First-principles data

wurtzite AlN [P63mc], Si on Al's site next to Ti on Al's site, charge 0, spin 1, about C1 symmetry, nucleus: Al with 4 N at 1.83 to 1.90 Å, 3.16 Å from the atom with the most spin | HSE06 | ²⁷Al C_Q: -4.21 MHz | asymmetry parameter of the electric-field-gradient (EFG) tensor: 0.50 | integrated spin magnetization in the atom's Voronoi volume: 0.009 electrons | s-orbital spin population in the atom's PAW sphere: 0.002 electrons | PAW-sphere p spin population of the atom: 0.003 electrons | d contribution to the site's PAW-sphere spin magnetisation: 0.001 electrons
α-Al₂O₃ [R3̄c], C_O-Si_Al pair, charge 0, spin 1/2, about C1 symmetry, nucleus: Al with 5 O at 1.87 to 2.05 Å and 1 C at 2.04 Å, 2.04 Å from the atom with the most spin | r²SCAN on HSE06 geometries | ²⁷Al C_Q: -6.03 MHz | integrated spin magnetization in the atom's Voronoi volume: 0.035 electrons